DFT results

compound, symmetry, method, remark, mixing energy relative to NaLuO2 and NaLuS2 in the I41/amd structure [meV/atom]
Lu2Na2S3O, C2, optB88-vdW, doubtful: it includes the strain energy of another functional's geometry, 124.4